Calculated properties

Q: What does r2SCAN meta-GGA give for TiPdNiAl (P-6m2) (in the HfPdNiAl lattice)?
A: The mean nearest-neighbour distance is 2.559 Å and the d_avg (Ti site to first-shell neighbours) is 2.842 Å.